Calculated properties

Calculations on Na3 Sc2 Te6 U1 (space group C2/m, no. 12) with r2SCAN+rVV10 shifted to the HSE06 gap yield a refractive index at 589 nm (perpendicular to the ab plane) of 2.64, a refractive index at 589 nm (at 20° from b) of 2.79 and a refractive index at 589 nm (at 21° from a) of 2.86.
Calculations on Y3Al (space group Pm-3m) with r2SCAN meta-GGA yield a mean spins with what they induce (Y) of 0.47 μB.
Calculations on Al2 Ga2 Yb1 (space group I4/mmm, no. 139) with r2SCAN meta-GGA yield an interband ε2 (0.5 eV) of 79, an interband ε2 (0.75 eV) of 60, an interband ε2 (1 eV) of 35, an interband ε2 (1.25 eV) of 20, an interband ε2 (1.5 eV) of 18 and an interband ε2 (2 eV) of 24.
Calculations on Ag4BiF8 (space group R-3m) with r2SCAN meta-GGA yield a nearest neighbours (Ag–F) of 2.18 Å and a nearest neighbours (Bi–F) of 2.29 Å.
Calculations on Ir2 La1 Sc2 (space group I4/mmm, no. 139) with r2SCAN meta-GGA yield an absorption of a small sphere in water (400 to 700 nm) of 13 μm²/μm³ and an absorption of a small sphere in water (700 to 1350 nm) of 6.3 μm²/μm³.
With HSE06 hybrid DFT, we obtain for SrPdSn (space group P21/c) a calculated band gap of 0.00 eV.
With r2SCAN+U, we obtain for Fe1 O8 S2 Tl1 (space group R3̄, no. 148) a calculated least direct gap slope with log volume of 3.11 eV, a log moment slope with log volume of 0.00 and a hydrostatic bulk modulus of 27.4 GPa.
With r2SCAN meta-GGA, we obtain for Ca3 Ga3 Zn1 (space group C2/m, no. 12) a bulk modulus of 46 GPa.
With r2SCAN meta-GGA, we obtain for Sc6 Se5 (space group C2/m, no. 12) a width of hyperbolic range of 0.00 eV and a mean interband ε2 from 800 to 2500 nm of 40.
Calculations on Ga3 Nb4 Ta1 (space group I4/mcm, no. 140) with r2SCAN meta-GGA yield a plasma frequency of 2.56 eV, a rms Fermi velocity of 2.74 ×10⁵ m/s, a resistivity times mean free path of 23.1 ×10⁻¹⁶ Ω m², a lowest plasma frequency of 1.91 eV, a highest plasma frequency of 3.51 eV and a resistivity times mean free path along best axis of 13.8 ×10⁻¹⁶ Ω m².
With r2SCAN+U, we obtain for Sc2V2O7 (space group Fd-3m) a bulk modulus of 223 GPa.
Calculations on B1 O9 P2 Pb1 Zn1 (space group P1̄, no. 2) with r2SCAN meta-GGA yield a magnetic moment of 0.07 μB per atom.
Calculations on BiRuF6 (space group R-3) with r2SCAN meta-GGA yield a calculated least direct gap of 0.84 eV and a calculated band gap with spin-orbit coupling of 0.11 eV.
Calculations on Al4 Au3 Mg1 Y2 (space group P4̄m2, no. 115) with r2SCAN meta-GGA yield a states at the Fermi level per eV per atom of its element (Y 4d) of 0.79, a states at the Fermi level per eV per atom of its element (Au 5d) of 0.088 and a states at the Fermi level per eV per atom of its element (Al 3p) of 0.43.
Calculations on Ge2 Pd5 Y2 (space group P4/mmm, no. 123) with r2SCAN meta-GGA yield a colour CIELAB (L*) of 82, a colour CIELAB (a*) of 4, a colour CIELAB (b*) of 8 and a colour CIELAB (C*) of 9.
Calculations on Sc1 Zr1 (space group Pnma, no. 62) with r2SCAN meta-GGA yield a mean Bader basin volume (Sc) of 14.8 Å³ and a mean Bader basin volume (Zr) of 33.0 Å³.